Crystal  Space group  Case  Method  Remark  Result  measured
orthorhombic Cd₃SSeTe  Imm2  (100) surface plane, 8.9 Å thick film  DFT-PBEsol  -  electron affinity 4.37 eV  -
monoclinic TlGa₃Ge₄Te₄  Cm  -  revPBE+D3(BJ)  doubtful: it includes the strain energy of another functional's geometry  formation energy -0.12 eV per atom  -
Al4PN3  P-43m  -  PET-OMat-S (machine-learned potential)  -  formation energy -0.97 eV per atom  -
trigonal In₂GaAlSb₄  P3m1  neutral antimony on the gallium site (SbGa), 32-atom cell, chemical potentials of the pure elements  PET-OMat-S (machine-learned potential)  -  formation energy 1.11 eV  -
orthorhombic Cs₃BrI₂  Cmmm  (100) surface plane, 15.7 Å thick film  PBE+D3(BJ)  -  electron affinity 0.89 eV  -
trigonal HfSeS  P3m1  -  vdW-DF-cx  -  calculated widest gap near the Fermi level 0.723 eV; calculated gap between filled and empty levels 0.723 eV  -
trigonal Sr₆In₁₂PbAs₁₁  P31m  -  SCAN  doubtful: the moment doesn't fit the electron count, so bands are partly filled on this k-mesh  largest spin moment on one atom 0.116 μB  -
trigonal Ge₃C  P3m1  -  PET-OMat-S (machine-learned potential)  -  formation energy 0.55 eV per atom  -
Ge7Si  Pmn21  Al substituting for Si, 1 in 4  DFT-r2SCAN  -  substitution energy 0.13 eV  -
trigonal CdHgSSe  P3m1  (112̄0) surface plane, 6.3 Å thick film  revPBE  -  calculated smallest direct gap 1.674 eV  -
tetragonal AgNiAl  I4mm  substitutional cobalt on the nickel site (CoNi), 1-in-9 replacement  SevenNet-l3i5 (machine-learned potential)  -  substitution energy 0.44 eV  -
β-tin nitride  P6₃/m  -  PET-MAD-S 1.6+D3(BJ) (machine-learned potential)  -  shear modulus (Hill average) 30.08 GPa; Young's modulus (Hill average) 83.16 GPa; elastic constant C11 145.7 GPa; elastic constant C12 112.1 GPa; elastic constant C13 73.56 GPa; elastic constant C33 260.5 GPa  Sn3N4 (γ, spinel, Fd-3m): shear modulus 64 GPa (nanoindentation)
Ti2WAl9  P4/mmm  Si substituting for Al (site 3 of 4), 1 in 18  DFT-PBEsol  -  lattice constant a 3.949 Å; lattice constant c 11.67 Å; mean distance from the doped site to its 12 nearest neighbours 2.783 Å; change in volume per atom -0.781 %  -
hexagonal ordered W₀.₅Mo₀.₅Se₂  P6̄m2  -  rev-vdW-DF2  -  lattice constant a 3.303 Å; lattice constant c 13.06 Å  -
hexagonal Ag₆GaSn  P6̄m2  -  DFT-r2SCAN  -  density of states within about 0.4 eV of the Fermi level 0.293 states/eV per atom  -
monoclinic VNi₃Te₈  C2/m  nanosheet, number of layers: 2  r2SCAN+rVV10  -  density of states within about 0.2 eV of the Fermi level 0.446 states/eV per atom; spin polarisation near the Fermi level 20.56 %; largest spin moment on one atom 1.847 μB  -
trigonal In₂GaS₄  P3m1  nanosheet, number of layers: 2  r2SCAN+D4  -  calculated band gap 0.00 eV  -
FeNi3S4  -  sheet  PET-OMat-S (machine-learned potential)  doubtful: the cell and its end members may not have kept one structure  energy of mixing from FeS and NiS as such sheets -26.88 meV/atom  -
orthorhombic MnFeCoNi  Pmm2  -  DFT-PBEsol  -  magnetic moment 0.91 μB per atom  MnFeCoNi (fcc, Fm-3m): saturation moment per atom 0.19 μB (as-cast, not at 0 K)
Cu3Au-type NaPb₃  -  -  revPBE+D3(BJ)  doubtful  mean Fermi velocity 6.486 10⁵ m/s  -
rhombohedral GST124  R3m  substitutional aluminum on the germanium site (AlGe), 1-in-4 replacement  PET-OMat-S (machine-learned potential)  doubtful: it includes the strain energy of another functional's geometry  substitution energy -0.29 eV  -
trigonal KAgBr₂  P3̄m1  (101̄0) surface plane, 7.3 Å thick film  DFT-r2SCAN  -  ionization energy 5.67 eV  -
tetragonal BaYAs  I4/mmm  (100) surface plane, 8.9 Å thick film  DFT-PBE  -  surface energy 0.09 J/m²  -
tetragonal LaCuSb₂  P4/nmm  (100) surface plane, 6.6 Å thick film  DFT-r2SCAN  doubtful  density of states within about 0.2 eV of the Fermi level 0.474 states/eV per atom  -